DFT results

[r2SCAN+rVV10 shifted to the HSE06 gap] Tl2HgBe2F8 (R-3m, No. 166): refractive index in the long-wavelength limit = 1.76, high-frequency dielectric constant = 3.10, real refractive index (589 nm) = 1.80, long-wavelength birefringence = 0.005, birefringence Δn at 589 nm = 0.009, Abbe number = 29
[r²SCAN] ZnPtSbO6 (P-31c): mean atoms-in-molecules (AIM) charge on Zn = 1.46 e, mean atoms-in-molecules (AIM) charge on Pt = 1.78 e, mean atoms-in-molecules (AIM) charge on Sb = 3.01 e, mean atoms-in-molecules (AIM) charge on O = -1.04 e